DFT results

HSEsol gives the Ba-Pt-Cu-Al compound Ba2PtCuAl4 (space group #38) a mean atomic volume of 23.5 Å³ per atom.